Calculated properties

DFT-PBEsol predicts that PtSr₂As₂ in C2/m, no. 12 has an electron-phonon resistivity at 300 K along the direction of highest conductivity of 37.91 micro-ohm cm, a resistivity anisotropy ρ_max/ρ_min of 19.15, a ρph(77 K) from Ziman's resistivity formula of 19.56 micro-ohm cm, a temperature coefficient of the phonon-limited resistivity at 300 K of 0.343 % per K, a Drude transport lifetime τtr at T = 300 K of 8.1 fs and a Drude plasma frequency ωp from PBEsol of 2.58 eV.

DFT-PBEsol gives A15 V₃As in Pm3̄n, no. 223 an electron-phonon resistivity at 300 K along the direction of highest conductivity of 60.66 micro-ohm cm, a resistivity anisotropy ρ_max/ρ_min of 1.00, a ρph(77 K) from Ziman's resistivity formula of 4.59 micro-ohm cm, a temperature coefficient of the phonon-limited resistivity at 300 K of 0.406 % per K, a Drude transport lifetime τtr at T = 300 K of 14.5 fs and a Drude plasma frequency ωp from PBEsol of 2.36 eV.

DFT-PBEsol predicts that B1 yttrium arsenide has an electron-phonon resistivity at 300 K along the direction of highest conductivity of 20.85 micro-ohm cm, a resistivity anisotropy ρ_max/ρ_min of 1.00, a ρph(77 K) from Ziman's resistivity formula of 2.58 micro-ohm cm, a temperature coefficient of the phonon-limited resistivity at 300 K of 0.373 % per K, a Drude transport lifetime τtr at T = 300 K of 36.1 fs and a Drude plasma frequency ωp from PBEsol of 2.55 eV.

DFT (r2SCAN) gives Cu₄Ho₃Ge₄ in Immm, no. 71 an electron-phonon resistivity at 300 K along the direction of highest conductivity of 13.57 micro-ohm cm.

DFT-PBEsol predicts that In₇Ba₂Ge in P4̄m2, no. 115 has an electron-phonon resistivity at 300 K along the direction of highest conductivity of 24.51 micro-ohm cm, a resistivity anisotropy ρ_max/ρ_min of 5.82, a ρph(77 K) from Ziman's resistivity formula of 7.65 micro-ohm cm, a temperature coefficient of the phonon-limited resistivity at 300 K of 0.340 % per K, a Drude transport lifetime τtr at T = 300 K of 9.4 fs and a Drude plasma frequency ωp from PBEsol of 3.92 eV.

DFT (r2SCAN) predicts that Ti₅Si₂N₃ in R3̄m, no. 166 has an electron-phonon resistivity at 300 K along the direction of highest conductivity of 23.19 micro-ohm cm.

DFT (r2SCAN) predicts that Sr2NiSi3 in P-62m has an electron-phonon resistivity at 300 K along the direction of highest conductivity of 14.62 micro-ohm cm.

DFT-PBEsol predicts that CeMg2Si2-type Pd₂BaAs₂ has an electron-phonon resistivity at 300 K along the direction of highest conductivity of 32.51 micro-ohm cm, a resistivity anisotropy ρ_max/ρ_min of 2.02, a ρph(77 K) from Ziman's resistivity formula of 8.06 micro-ohm cm, a temperature coefficient of the phonon-limited resistivity at 300 K of 0.346 % per K, a Drude transport lifetime τtr at T = 300 K of 7.3 fs and a Drude plasma frequency ωp from PBEsol of 4.15 eV.

DFT (r2SCAN) predicts that 211 MAX phase vanadium aluminum carbide has an electron-phonon resistivity at 300 K along the direction of highest conductivity of 13.79 micro-ohm cm.

DFT-PBEsol predicts that rock-salt ScSe in Fm-3m has an electron-phonon resistivity at 300 K along the direction of highest conductivity of 40.73 micro-ohm cm, a resistivity anisotropy ρ_max/ρ_min of 1.00, a ρph(77 K) from Ziman's resistivity formula of 7.93 micro-ohm cm, a temperature coefficient of the phonon-limited resistivity at 300 K of 0.349 % per K, a Drude transport lifetime τtr at T = 300 K of 3.2 fs and a Drude plasma frequency ωp from PBEsol of 6.11 eV.

DFT (r2SCAN) gives Nb₂ScB₆ in P6/mmm, no. 191 (spin-orbit: if heavy) an electron-phonon resistivity at 300 K along the direction of highest conductivity of 8.03 micro-ohm cm, a resistivity anisotropy ρ_max/ρ_min of 1.68, a phonon-limited resistivity at 77 K from the Ziman formula (r2SCAN, including any spin-orbit correction) of 0.52 micro-ohm cm, a (1/ρ)(dρ/dT) of the phonon-limited resistivity at 300 K in r2SCAN with any SOC correction of 0.498 % per K, an electron Drude lifetime τD at T = 300 K from r2SCAN, with spin–orbit correction if any of 16.8 fs and a plasma frequency (r2SCAN, with any SOC correction) of 5.60 eV.

DFT-PBEsol predicts that CuBa₂Li in P6₃/mmc, no. 194 has an electron-phonon resistivity at 300 K along the direction of highest conductivity of 59.09 micro-ohm cm, a resistivity anisotropy ρ_max/ρ_min of 1.43, a ρph(77 K) from Ziman's resistivity formula of 14.47 micro-ohm cm, a temperature coefficient of the phonon-limited resistivity at 300 K of 0.345 % per K, a Drude transport lifetime τtr at T = 300 K of 18.9 fs and a Drude plasma frequency ωp from PBEsol of 1.99 eV.

DFT (r2SCAN) predicts that Zn₄Ni₃Li₂ in P3̄m1, no. 164 has an electron-phonon resistivity at 300 K along the direction of highest conductivity of 9.21 micro-ohm cm, a resistivity anisotropy ρ_max/ρ_min of 1.76, a Ziman resistivity ρe-ph at T = 77 K (r²SCAN) of 1.73 micro-ohm cm, a r2SCAN relative temperature coefficient of the electron-phonon resistivity, d(ln ρ)/dT, at 300 K of 0.368 % per K, a τ_Drude (300 K, r2SCAN) of 15.0 fs and a r2SCAN plasma frequency of 5.51 eV.

DFT (r2SCAN) gives InSm₂Ge₂ in P4/mbm, no. 127 an electron-phonon resistivity at 300 K along the direction of highest conductivity of 35.71 micro-ohm cm.

DFT (r2SCAN) predicts that LiMg3Zn in Cmcm has an electron-phonon resistivity at 300 K along the direction of highest conductivity of 6.38 micro-ohm cm.

DFT-PBEsol predicts that SmCo2Ge2 in I4/mmm has an electron-phonon resistivity at 300 K along the direction of highest conductivity of 11.22 micro-ohm cm, a resistivity anisotropy ρ_max/ρ_min of 2.20, a ρph(77 K) from Ziman's resistivity formula of 2.75 micro-ohm cm, a temperature coefficient of the phonon-limited resistivity at 300 K of 0.364 % per K, a Drude transport lifetime τtr at T = 300 K of 18.6 fs and a Drude plasma frequency ωp from PBEsol of 3.87 eV.

DFT-PBEsol gives Ti6ON2 in Pnnm an electron-phonon resistivity at 300 K along the direction of highest conductivity of 17.70 micro-ohm cm, a resistivity anisotropy ρ_max/ρ_min of 2.56, a ρph(77 K) from Ziman's resistivity formula of 1.95 micro-ohm cm, a temperature coefficient of the phonon-limited resistivity at 300 K of 0.451 % per K, a Drude transport lifetime τtr at T = 300 K of 18.3 fs and a Drude plasma frequency ωp from PBEsol of 3.04 eV.

DFT-PBEsol gives TlCr2Te4 in C2/m an electron-phonon resistivity at 300 K along the direction of highest conductivity of 59.36 micro-ohm cm, an average phonon-limited current spin polarization of -44 %, a magnitude of the mean phonon-limited current spin polarization of 44 % and a phonon-limited current spin polarization P, maximized over direction of 61 %.

DFT-PBEsol gives Ru₃Er₂Si₅ in Ibam, no. 72 an electron-phonon resistivity at 300 K along the direction of highest conductivity of 127.70 micro-ohm cm, a resistivity anisotropy ρ_max/ρ_min of 3.08, a ρph(77 K) from Ziman's resistivity formula of 35.42 micro-ohm cm, a temperature coefficient of the phonon-limited resistivity at 300 K of 0.359 % per K, a Drude transport lifetime τtr at T = 300 K of 11.3 fs and a Drude plasma frequency ωp from PBEsol of 1.51 eV.

DFT (r2SCAN) predicts that AlTi₂Ge₃ in Amm2, no. 38 has an electron-phonon resistivity at 300 K along the direction of highest conductivity of 13.92 micro-ohm cm.

DFT (r2SCAN) gives α-V₃S an electron-phonon resistivity at 300 K along the direction of highest conductivity of 126.85 micro-ohm cm.

DFT-PBEsol gives Ir₃Sc₃Ge₂B in P6̄2m, no. 189 an electron-phonon resistivity at 300 K along the direction of highest conductivity of 8.83 micro-ohm cm, a resistivity anisotropy ρ_max/ρ_min of 18.10, a ρph(77 K) from Ziman's resistivity formula of 3.99 micro-ohm cm, a temperature coefficient of the phonon-limited resistivity at 300 K of 0.367 % per K, a Drude transport lifetime τtr at T = 300 K of 9.1 fs and a Drude plasma frequency ωp from PBEsol of 4.74 eV.

DFT (r2SCAN) predicts that Sc2Mg2Rh in I4/mmm has an electron-phonon resistivity at 300 K along the direction of highest conductivity of 15.11 micro-ohm cm.

DFT-PBEsol predicts that Co₃Mn₂Si in P3̄m1, no. 164 has an electron-phonon resistivity at 300 K along the direction of highest conductivity of 10.03 micro-ohm cm, an average phonon-limited current spin polarization of 100 %, a magnitude of the mean phonon-limited current spin polarization of 100 % and a phonon-limited current spin polarization P, maximized over direction of 100 %.

DFT (r2SCAN) gives Y₃C₂ in P3̄m1, no. 164 an electron-phonon resistivity at 300 K along the direction of highest conductivity of 29.47 micro-ohm cm.

DFT (r2SCAN) predicts that ZrSc₃N₄ in Cmmm, no. 65 has an electron-phonon resistivity at 300 K along the direction of highest conductivity of 11.14 micro-ohm cm.

DFT (r2SCAN) predicts that Sc₅Se₆ in C2/m, no. 12 has an electron-phonon resistivity at 300 K along the direction of highest conductivity of 30.12 micro-ohm cm.

DFT (r2SCAN) predicts that beta-MoB2 in R-3m has an electron-phonon resistivity at 300 K along the direction of highest conductivity of 6.47 micro-ohm cm.

DFT (r2SCAN) predicts that Li3Pd4 in R-3 has an electron-phonon resistivity at 300 K along the direction of highest conductivity of 13.60 micro-ohm cm.

DFT-PBEsol gives ScMg2Zn in I4/mmm an electron-phonon resistivity at 300 K along the direction of highest conductivity of 16.52 micro-ohm cm, a resistivity anisotropy ρ_max/ρ_min of 1.02, a ρph(77 K) from Ziman's resistivity formula of 2.45 micro-ohm cm, a temperature coefficient of the phonon-limited resistivity at 300 K of 0.368 % per K, a Drude transport lifetime τtr at T = 300 K of 21.3 fs and a Drude plasma frequency ωp from PBEsol of 3.71 eV.

DFT (r2SCAN) predicts that PdSr in Cmcm, no. 63 has an electron-phonon resistivity at 300 K along the direction of highest conductivity of 20.53 micro-ohm cm.

DFT (r2SCAN) gives KAg3Al2 in Cmcm an electron-phonon resistivity at 300 K along the direction of highest conductivity of 14.87 micro-ohm cm.